First-principles data

compound	space group	theory	computed smallest valence-to-conduction band separation at the same k-point [eV]
LiAgPuO4	Imma, No. 74	DFT-HSE06	1.80